Simulation summary

Formula & Space group & System & Functional & Remark & Result \\
\hline
reaction Co(EtCp)* → Co(cyclo[C(CHCH3)CHCHCHCH])* + H* on Co(0001) & - & - & RPBE//rev-vdW-DF2 & this method puts whole depositions too far uphill & reaction energy (each species adsorbed separately) 0.94 eV \\
the gas-phase reaction Si(OH)(OMe)3 → Si(OMe)3 + OH & - & - & PBE0-D3(BJ) & not checked against measurements & bond dissociation enthalpy at 298 K 550.4 kJ/mol; reaction entropy at 298 K and 1 bar 159 J/(mol K) \\
gas-phase reaction Ir(EtCp)(chd) → Ir(CH3)(chd) + cyclo[C(CH2)CHCHCHCH] & - & chd: 1,3-cyclohexadiene & ωB97M(2)//PBE0-D3(BJ) & not checked against measurements & reaction enthalpy at 298 K 369.8 kJ/mol \\
Nb in place of one Si atom 6.1 Å below the Si-terminated CoSi2(111) surface & - & - & r²SCAN+rVV10 on rescaled rev-vdW-DF2 geometries & the same calculation in rev-vdW-DF2 missed its lab check on pure metals; the thin clean slab is slightly more stable with its upper planes slid & substitution energy (Nb taken from solid Nb, Si returned to solid Si) 0.61 eV \\
gas-phase dissociative ionization e⁻ + GeMe3(NHMe) → GeMe3⁺ + NHMe + 2 e⁻ & - & - & r²SCAN-D4//ωB97X-D3(BJ) & not checked against measurements & thermochemical threshold energy at 0 K 9.57 eV \\
4H-SiC:Al (P63mc, [Al] = 1.0×10²¹ cm⁻³, 2.08% of C sites) & - & periodic array of neutral dopants, site beside 4 Si (hexagonal), at the undoped r2SCAN lattice, site symmetry 3m, no spin-orbit coupling & TASK on r²SCAN geometries & not checked against measurements; another form is close in energy, and other methods may prefer it & shift of the conduction band edge on doping (aligned at the host's cores) -0.016 eV; spectral weight kept by the conduction band edge 96 %; share of the conduction band edge on Al 2.0 %; spin splitting of the conduction band edge (minority minus majority) 0.019 eV \\
oxygen vacancy near the a-Al₂O₃/a-InGa₃Zn₂O₈ interface & - & 1.9 Å into the amorphous Al2O3 from interface 2, total charge +1, reaction: H in the O vacancy → the vacancy + H on a nearby anion & DFT (r2SCAN) & one path at one site in one model; not checked against measurements & forward barrier 2.69 eV; reverse barrier 0.66 eV; reaction energy (final less initial state) 2.03 eV \\
indium antimonide (InSb) & - & S_Sb center, in the growth that favours it most, with chemical potentials relative to the elements of -1.04 eV for S and -0.03 eV for Sb & r²SCAN+rVV10 with HSE06 band edges + a hydrogenic model with r²SCAN's band mass & an unsure finite-size correction; not checked against measurements & formation energy with Fermi level at valence band top (charge 0) 0.58 eV \\
an O vacancy with added S near the interface of amorphous HfO2 on amorphous In3GaZn2O8 & - & 0.1 Å into the amorphous HfO2 from interface 1 & DFT (r2SCAN) & one site in one model; shallow levels aren't counted; includes a wider rearrangement of the stack & stable charge with the Fermi level at the VBM of amorphous In3GaZn2O8 4 e; stable charge with the Fermi level at the CBM of amorphous In3GaZn2O8 0.00 e \\
gaseous W(O)Me2⁺ & - & doublet, cation of: dimethyloxotungsten & ωB97X-D3(BJ) & - & zero-point energy 1.990 eV \\
breaking of the Sc-O bond in a cluster model of Sc₂O₃, Sc(OH)₂(H₂O)-OSc(OH)₂(H₂O), on reaction with HF in the aqueous phase & - & 3 further explicit waters, etchant at 1 mol/L, a path on which the metal first binds the new group & ωB97M-V/SMD//B3LYP-D4 & this method missed its lab check; includes the metal's uptake of water; the metal may hold too few waters; forms with a further bridge, which can be much lower, were left out & Gibbs energy of the product complex relative to the separated reactants (25 °C) -96.5 kJ/mol \\
gas-phase ion-pair formation e⁻ + CuCp(thf) → CuCp⁻ + THF⁺ + e⁻ & - & thf: tetrahydrofuran & ωB97M-V//ωB97X-D3(BJ) & not checked against measurements; a structure keeps a stray imaginary mode & thermochemical threshold energy at 0 K 9.55 eV \\
HexSH adsorbed on Si(100)-(2×1), with one Cl on each dimer atom & - & coverage 0.85 per nm², intact & r²SCAN+rVV10 & not checked against measurements & adsorption energy (negative if bound) -0.45 eV \\
GeAsSe & No. 52 & I_Se center, in the growth that favours it most, with chemical potentials relative to the elements of -1.06 eV for I and -0.5 eV for Se & r²SCAN+rVV10 with HSE06 band edges & not checked against measurements & formation energy with Fermi level at valence band top (charge +1) 0.45 eV; formation energy with Fermi level at valence band top (charge 0) 2.08 eV; formation energy with Fermi level at valence band top (charge -1) 3.57 eV; formation energy with Fermi level in mid gap 1.59 eV \\
gaseous RhO2 & - & name: rhodium dioxide & r²SCAN-D4//ωB97X-D3(BJ) & not checked against measurements; the double hybrid and the other functionals disagree & vertical ionization energy 9.85 eV; adiabatic ionization energy 9.87 eV; anion vertical detachment energy 2.54 eV \\
gas-phase ion-pair formation e⁻ + Mo(tBu)Cl5 → MoCl5⁻ + tBu⁺ + e⁻ & - & - & r²SCAN-D4//ωB97X-D3(BJ) & not checked against measurements; the neutral has a lower form & thermochemical threshold energy at 0 K 3.03 eV \\